Computed values

- RbNb2PSe10 in Pc: r²SCAN+rVV10 band centre from the valence band top (filled shells, Se 4p) -3.29 eV
- Ba₂AuGaTe₅ in No. 36: r²SCAN+rVV10 mean Bader basin volume (Ba) 28.4 Å³, mean Bader basin volume (Au) 27.0 Å³, mean Bader basin volume (Ga) 17.7 Å³, mean Bader basin volume (Te) 40.5 Å³
- V₂CP MAX phase in No. 194: r2SCAN meta-GGA states at the Fermi level 0.41 per eV per atom
- BaCoF₄ in No. 9: r²SCAN+U shifted to the HSE06 gap onset of direct absorption at 1 per μm 6.05 eV, theoretical onset above band gap 0.92 eV, onset of direct absorption at 10 per μm 7.32 eV, direct absorption at 589 nm 0.00 per μm, efficiency of an ideal solar cell 0.5 μm thick by direct absorption 0.0 %
- BiAuS2 in Cm: r²SCAN+rVV10 shear modulus 12.4 GPa, Young's modulus 32.6 GPa, Poisson ratio 0.31, density 8.03 g/cm³, hydrostatic bulk modulus 25.8 GPa, universal anisotropy index 2.8
- Ba₂IrGa in No. 160: r²SCAN+rVV10 states at the Fermi level 0.92 per eV per atom
- FrLiMoO₄ in No. 216: r²SCAN+U highest NQR line (O) 0.231 MHz
- ErOsB2 in Pnma: r2SCAN meta-GGA (remark: metallic, and in good metals electrons carry most of the heat) bulk over shear modulus 1.60, longitudinal sound speed 5.64 km/s, transverse sound speed 3.29 km/s, mean sound speed 3.65 km/s, Debye temperature 473 K, minimum lattice thermal conductivity 1.3 W/(m K)
- MnCu₄ in No. 87: r2SCAN meta-GGA absorption of a small sphere in water (400 to 700 nm) 18 μm²/μm³, absorption of a small sphere in water (700 to 1350 nm) 6.4 μm²/μm³
- Ba₃LaMg₄ in No. 123: r2SCAN meta-GGA site moments (La) 0.13 μB
- SrAs₂ in No. 62: r²SCAN+rVV10 plasma frequency 1.16 eV, rms Fermi velocity 3.47 ×10⁵ m/s, resistivity times mean free path 140 ×10⁻¹⁶ Ω m², lowest plasma frequency 0.51 eV, highest plasma frequency 1.73 eV, resistivity times mean free path along best axis 69.5 ×10⁻¹⁶ Ω m²
- Cu₃RhF₉ in No. 9: r²SCAN+U energy above hull 122 meV/atom, density 4.71 g/cm³